Calculated properties

Calculations on Cs2Pd3Se4 (space group Fmmm) with r2SCAN meta-GGA yield a density of 5.63 g/cm^3, a ΔE vs. competing phases of -84 meV atom⁻¹ and an E_coh of 3.51 eV per atom.

Calculations on InAcO3 (space group Pnma) with r2SCAN meta-GGA yield a density of 8.79 g/cm^3, a ΔE vs. competing phases of -63 meV atom⁻¹ and an E_coh of 5.68 eV per atom.

With r2SCAN meta-GGA, we obtain for Hf18C12Te5 (space group P-62m) a density of 11.86 g/cm^3, a ΔE vs. competing phases of 59 meV atom⁻¹, an E_coh of 7.15 eV per atom and an electronic DOS g(EF) of 0.23 per eV per atom.

Calculations on Th3Y4KAs6Te2 (space group P2/m) with r2SCAN meta-GGA yield a density of 6.65 g/cm^3, a ΔE vs. competing phases of 23 meV atom⁻¹, an E_coh of 5.24 eV per atom and an electronic DOS g(EF) of 0.30 per eV per atom.